DFT results

Crystal; Space group; Functional; Magnetic polarization (J = μ_0M) from PBEsol [T]
potassium ozonide; I4/mcm; PBEsol; 0.00